Calculated properties

Formula & Space group & System & Theory & Remark & Result \\
\hline
gas-phase reaction W((CH3)3CN)2(N(CH3)2)2 → WH((CH3)3CN)2(N(CH3)2) + CH3NCH2 & - & - & RPBE//PBE0-D3(BJ) & the same calculation in ωB97M-V missed its lab check on main-group barriers & ΔH‡ at 298 K for one step 206.1 kJ/mol \\
D022 Al3Hf(112) with one adsorbed N atom per cell & - & in-plane cell area 116 Å² & LAK + Boltzmann transport & the same calculation in r2SCAN missed its lab check on pure metals & drift-momentum loss fraction 1 − p on electron scattering (specular = 0) 0.907; excess resistivity × film thickness per surface, thick-film limit, mean over current directions 23.99 μΩ cm nm; dρ/d(1/t) per surface in the thick-film limit, J ∥ [11$\bar{1}$] 29.60 μΩ cm nm; dρ/d(1/t) per surface in the thick-film limit, J ∥ [1$\bar{1}$0] 18.39 μΩ cm nm; diffuse scattering cross-section per defect, σ$_{diff}$ 22.1 Å²; added resistivity × thickness versus the clean surface, scaled to one defect per nm² 5.83 μΩ cm nm \\
bare Ru(0001) surface & - & reaction Hf(NMe2)4 → C8H23HfN4* + H* (by C-H scission; Hf(NMe2)4 = tetrakis(dimethylamido)hafnium) at a full inhibitor layer of N,N-dimethylaniline (bound by PhNMe2 → C8H10N* + ½ H2; 1.9 per nm²), surface cell area 1.57 nm² & r2SCAN+rVV10 & the inhibitors move aside, over an unknown barrier & reacting C···H separation at the transition state 1.75 Å; reacting H···Ru separation at the transition state 1.76 Å; reacting C···Ru separation at the transition state 2.63 Å \\
free-standing (110) slab of tetragonal (P42/nmc) HfO$_{2}$ with 6 cation layers & - & H$_{2}$O adsorbed on both surfaces at 1 per 26 Å² each, indexed to lattice parameters 3.6, 3.6 and 5.2 Å & LDA on r2SCAN+rVV10 geometries & the same calculation in r2SCAN+rVV10 missed its lab check; it may have no barrier to the lower form; only metastable & surface energy (mean of both faces, relative to the crystal and free H2O at 0 K) 0.71 J/m² \\
neutral Mn atom interacting with a neutral Zr atom in vacuum & - & lowest state identified, atoms colliding head-on, vs. initial relative kinetic energy & scalar-relativistic Hartree-Fock & not checked against measurements & apsis of the collision at 10 eV 1.608 Å; apsis of the collision at 30 eV 1.287 Å; apsis of the collision at 100 eV 1.011 Å; apsis of the collision at 300 eV 0.801 Å; apsis of the collision at 1000 eV 0.587 Å; apsis of the collision at 3000 eV 0.4062 Å \\
unpassivated Si(100) reconstructed into asymmetric dimers with p(2×2) periodicity & - & band of the Hf-Cl stretch of Cl bonded to Hf (mixed with the motion of the slab's own bonds; the lower in wavenumber of 2 such; one mode per cell) at the reacting site after the step HfCl4 → HfCl3* + Cl*, 1.2 nm² surface cell & rev-vdW-DF2 & the product may have lower forms & mean internuclear distance r of the bonds taking part in the stretch 2.388 Å \\
one hafnium atom on an unsupported 1H-WS$_{2}$ monolayer with two neighbouring sulfur vacancies on the upper side & - & - & HSE06+rVV10 on r2SCAN+rVV10 geometries & not checked against measurements; from below, a trap on the path costs more to leave & penetration barrier from above, relative to the landing site 4.69 eV; ΔE‡ for upward passage through the sheet, relative to the landing site on the lower face 0.81 eV \\
polar orthorhombic (Pca21) HfO2 with Gd on 12.5% of the cation sites and Ta on 12.5% of the cation sites & - & stress-free, one quasi-random Hf24Gd4Ta4O64 cell & r2SCAN+rVV10 & - & mean Z* of Gd 4.04 e; mean Z* of Hf 5.24 e; mean Z* of Ta 6.21 e; mean Z* of O -2.60 e \\
bare Mo(110) surface & - & reaction Hf(NMe2)4 → Hf(NMe2)3* + NMe2* (Hf(NMe2)4 = tetrakis(dimethylamido)hafnium), cell footprint 1.12 nm², gas pressure set to 10 Pa & transition-state theory on rev-vdW-DF2//r2SCAN+rVV10 & this method missed its lab check on sticking probabilities; a higher saddle may lie on the way; the product can fall back, so it assumes a further step that takes 1 s; with estimated vibrations & log10 of the net turnover frequency in s⁻¹ at 150 °C, neglecting competing reactions 2.9; log10 of the net turnover frequency in s⁻¹ at 250 °C, neglecting competing reactions 2.4; log10 of the net turnover frequency in s⁻¹ at 350 °C, neglecting competing reactions 2.0; log10 of the net turnover frequency in s⁻¹ at 450 °C, neglecting competing reactions 1.8 \\
bare NiAl (110) substrate & - & N atom (bonded to 2 C and Sn) of intact adsorbed Sn(NMe2)4, adsorbate coverage of 1.08 per nm² & r2SCAN ΔSCF on r2SCAN+rVV10 geometries & not checked against measurements; partly dissociated, with a bond stretched by over 18% & initial-state component of the N 1s chemical shift with respect to nitrogen bonded to 2 C and one Sn in gaseous tetrakis(dimethylamino)tin, after adding the work function of the surface before adsorption 1.12 eV \\
diamond (carbon) & - & point defect F$_\text{C}$, charge 0, spin 3/2, about C3v symmetry, nucleus: C with 4 C at 1.48 to 1.56 Å, 1.48 Å from the atom with the most spin, mean of 6 alike & r2SCAN on HSE06 geometries & a state with opposed spins is lower; not HSE06's ground state; in a test radical the isotropic part was over 25% off the all-electron value & A$_{iso}$(¹³C) -9.95 MHz; dipolar ¹³C hyperfine coupling constant T (A∥ = a$_{iso}$ + 2T) 0.50 MHz \\
CrOBr + O channel of gas-phase CrO$_{2}$Br dissociation & - & - & PBE0-D3(BJ)//ωB97X-D3(BJ) & not checked against measurements; the double hybrid and the other functionals disagree & bond dissociation energy at 0 K 4.22 eV \\
gaseous Cu(NH2)(acac)⁻ & - & singlet, anion of: (acetylacetonato)(amido)copper & ωB97X-D3(BJ) & - & Cu–N distance 1.873 Å; length of the shortest bond between central Cu and ligand O 1.937 Å; longest Cu–O distance from the central atom to a ligand 2.455 Å; smallest ∠(N–Cu–O) 110 deg; widest N–Cu–O angle 166 deg; ∠O–Cu–O 84 deg \\
Cl_O in amorphous In-Ga-Zn-O (In:Ga:Zn = 3:2:1) & - & average over sites, Fermi energy at the conduction band bottom, with respect to ½Cl$_{2}$ and ½O$_{2}$ & HSE06 hybrid DFT & a learned potential made the glass; not checked against measurements & ΔE$_{f}$ (charge +1) 1.78 eV \\
wurtzite Al0.83Sc0.17N with Ga on 16.7% of the cation sites & - & stress-free, one quasi-random Al32Sc8Ga8N48 cell, lowest unconstrained path found for polarization reversal in 48 formula units & r2SCAN+rVV10 & not checked against measurements & polarization reversal barrier 79.7 meV per formula unit \\
InGaZnO$_{4}$ (amorphous, low density, 5.24 g/cm³) & - & O atom (bonded to 1 In and 2 Zn; 3.07 Å from the defect) at an O vacancy holding one H (charge +1; as H on metal; the missing O was bonded to 2 Ga and 1 Zn; nearest metals Ga at 1.8 Å, Zn at 2.0 Å, Ga at 2.7 Å, Zn at 3.1 Å and Zn at 3.6 Å) & r2SCAN meta-GGA & not checked against measurements; a learned potential made the glass; without the cell's charged background, about 0.2 eV higher per unit of positive charge; with the core hole its sign may differ & initial-state ΔBE(O 1s) vs. the O mean in the defect-free film -0.64 eV; O 1s binding energy shift without final-state effects, relative to the same atom in the absence of the defect -0.04 eV \\
dimolybdenum nitride & I4$_{1}$/amd & Cu diffusion via vacancies, on the Mo sublattice, in a pair with one Mo vacancy & r2SCAN meta-GGA & - & Q$_{Bader}$(Cu), lowest-energy state 0.20 e; μ(Cu) in the lowest-energy state 0.0 μB; relaxation volume Ω$_{rel}$ of the lowest-energy state -3.7 Å³; minimum Cu-N distance in the ground state 2.22 Å; minimum Cu-Mo distance in the ground state 2.67 Å \\
the reaction Cu(hfac)2* → Cu(hfac)* + hfac* on Cu(111) & - & hfac: hexafluoroacetylacetonate & RPBE//rev-vdW-DF2 & - & E$_{a}$,app (from the gas-phase reactant) 0.47 eV \\
[1$\bar{1}$0]-axis Σ3 (774)/(558) asymmetric tilt CSL boundary in Nb (bcc) & - & - & RPBE & not checked against measurements; the work of separation may be too high; may not be converged; may depend on the cell's size & W$_{sep}$ (work of separation) 3.25 J/m² \\
monoclinic P21/c Hf$_{0.5}$Zr$_{0.5}$O$_{2}$ with 6.25% cation-site Ga doping and 1.56% of O sites vacant for charge compensation & - & polar-phase (111) in-plane lattice, ε$_{∥}$ = -2%, this phase in its lowest-energy epitaxial orientation, single quasirandom Hf$_{15}$Zr$_{15}$Ga$_{2}$O$_{63}$ supercell & r2SCAN meta-GGA & not checked against measurements; the monoclinic phase is strongly distorted & smallest pseudocubic lattice constant 5.045 Å; b$_{pc}$ (a$_{pc}$ ≤ b$_{pc}$ ≤ c$_{pc}$) 5.169 Å; longest pseudocubic lattice constant 5.347 Å \\
SnF$_{2}$Br + F channel of gas-phase SnF$_{3}$Br dissociation & - & - & ωB97M-V//ωB97X-D3(BJ) & not checked against measurements & bond dissociation energy at 0 K 4.54 eV \\
m-ZrO$_{2}$($\bar{1}$11) (clean) & - & reaction Hf(NEtMe)4 → Hf(NEtMe)3* + NEtMe* (dissociative adsorption), 1.33 nm² supercell & r2SCAN+rVV10 & this method missed its lab check on barriers; a lower path may exist; a more strongly bound state lies off this path; crowded by its periodic images & energy barrier measured from the adsorbed state 0.83 eV; overall kinetic barrier (largest cumulative energy climb between any state and a later one) 0.83 eV \\
amorphous InZnO_x (In/Zn = 1/5) & - & O atom (bonded to 4 Zn at 1.91 to 2.13 Å), quenched sample no. 2, free of defects & r2SCAN meta-GGA & such values missed their lab check; a learned potential made the glass & ¹⁷O quadrupole coupling C_Q (eQV_zz/h) 2.86 MHz; electric-field-gradient (EFG) asymmetry η 0.89 \\
a-In–Ga–Zn–O with cation ratio In:Ga:Zn = 1:1:4 & - & O atom (bonded to 1 In, 1 Ga and 2 Zn; 2.78 Å from the defect) at an O vacancy (charge 0; the missing O was bonded to 1 In, 1 Ga and 1 Zn; nearest metals In at 1.1 Å, Zn at 1.8 Å, Ga at 2.9 Å, Zn at 3.1 Å and Zn at 3.3 Å) & r2SCAN meta-GGA & such values missed their lab check; a learned potential made the glass & ¹⁷O quadrupole coupling C_Q (eQV_zz/h) -2.18 MHz; electric-field-gradient (EFG) asymmetry η 0.56 \\
cobalt disilicide & Fm$\bar{3}$m & C1 fluorite lattice, fully relaxed shear along [100] on the (001) plane & r2SCAN meta-GGA & not checked against measurements; in r2SCAN an instability sets in before the peak & critical engineering shear strain at the stress peak 29.1 % \\
bare AlN(10-10) & - & O atom (bonded to H and C; donating an H bond to N) of intact adsorbed HCOOH, coverage 1.08 per nm² & r2SCAN ΔSCF on r2SCAN+rVV10 geometries & its lab check passed, but had no case like this; at best metastable, as a reacted form is lower & BE(O 1s) relative to E$_{vac}$ of the surface prior to adsorption (single-line experimental calibration) 536.78 eV \\
[Si(C$_{2}$H$_{3}$O$_{2}$)(OH)$_{4}$]⁻ dissolved in water & - & trigonal bipyramidal, singlet, ligand bound by 1 carboxyl O; ligand, in any protonation state: acetate & ωB97M-V/SMD//B3LYP-D4 with 12 explicit outer waters & - & intrinsic atomic orbital charge summed over the explicit outer waters -0.37 e \\
polar orthorhombic (Pca21) ZrO2 with Lu on 3.12% of the cation sites and Ta on 3.12% of the cation sites & - & stress-free, one quasi-random Zr30LuTaO64 cell, uniform polarization reversal with oxygen crossing the cation planes, through Pbcm & HSE06 on r2SCAN+rVV10 geometries & - & theoretical E$_{g}$ (at the transition state) 5.30 eV \\
decomposition of the HCl adsorbate to Cl and H adatoms on silicon-terminated NiSi$_{2}$(111) & - & - & harmonic transition-state theory on RPBE//rev-vdW-DF2 & - & log10 of the rate constant of the forward reaction in s⁻¹ at 200 °C 8.1; log10 of the rate constant of the forward reaction in s⁻¹ at 300 °C 8.7; log10 of the rate constant of the forward reaction in s⁻¹ at 400 °C 9.1; log₁₀(k_−1/s⁻¹), reverse step, per site with θ = 1 for each reacting adsorbate, T = 300 °C -0.6; log10 of the reaction probability per gas-surface collision at 300 °C -5.4 \\
electron-impact dissociative attachment of HfOF gas forming HfO and F⁻ & - & - & B2GP-PLYP-D3(BJ)//ωB97X-D3(BJ) & not checked against measurements & E$_{th}$ (thermochemical, 0 K) 2.43 eV \\
antipolar Pbca phase of Hf$_{0.5}$Zr$_{0.5}$O$_{2}$ with Ca substituted on 3.12% of the cation sites and 1.56% of the O sites vacant for charge compensation & - & polar-phase (001) in-plane lattice, ε$_{∥}$ = -2%, this phase in its lowest-energy epitaxial orientation, single quasirandom Zr$_{16}$Hf$_{15}$CaO$_{63}$ supercell & HSE06 on r2SCAN+rVV10 geometries & not checked against measurements & theoretical E$_{g}$ (counting any defect levels) 5.48 eV \\
AlMe2Cl adsorbed on α-cristobalite SiO2(101) with 4.9 Si-CH3 per nm² & - & undissociated, 0.61 molecules/nm² & HSE06-D3//r2SCAN+rVV10 & not checked against measurements & E$_{ad}$ with ½ E([AlMe2Cl]2) as the gas-phase reference 0.23 eV \\